Within DFT (PBE), willemite-II Si3N4 (remark: doubtful) is found to have a hole eff. mass (directional harmonic avg.) of 1.356 mₑ.